Calculated properties

Task: estimate the OFR2 result for Sc₂FeAg (space group P4/mmm).
Answer: electronic DOS in a window of about ±0.4 eV centered on the Fermi energy 0.541 states/eV per atom

Task: estimate the DFT-r2SCAN result for CuSbF₆ (space group Fm3̄m).
Answer: electronic DOS in a window of about ±0.4 eV centered on the Fermi energy 0.338 states/eV per atom, spin polarization ratio near the Fermi energy -29.44 % and maximum local spin moment 0.091 μB

Task: estimate the DFT-r2SCAN result for indium incorporated on the gallium sublattice (In_Ga) in La₅Ga₂ (space group C2/c) (sublattice concentration 1/8) (remark: doubtful: the cells may differ in a second way, such as a distortion that only some of them made, so their differences needn't come from the stated change).
Answer: electronic DOS in a window of about ±0.4 eV centered on the Fermi energy 1.071 states/eV per atom

Task: estimate the HSE06+D3(BJ) result for an isolated sheet of Hf₂Pt₃S₇Se₃ (space group Cm) (2-layer stack).
Answer: computed E_g^dir 1.463 eV and hole effective mass (harmonic mean over directions) 0.262 m_e

Task: estimate the N12 result for a (111)-oriented Ni₆In₂N surface (space group Fm3̄m) (4.3 Å slab).
Answer: computed band-gap energy 0.00 eV

Q: What does r2SCAN+rVV10 give for bromine incorporated on the chlorine sublattice (Br_Cl) in LiH₂OCl (space group Pmma) (sublattice concentration 1/8)?
A: The computed largest E_g near the Fermi energy is 5.748 eV and the computed ε(lowest unoccupied) − ε(highest occupied) is 5.748 eV.

Task: estimate the HISS result for InAl₃PAs₃ (space group P3m1).
Answer: computed band-gap energy 2.03 eV

Task: estimate the PET-OMat-S (machine-learned potential) result for Sc₂HfZr₂Co₂ (space group P1).
Answer: V/N 19.5 Å3/atom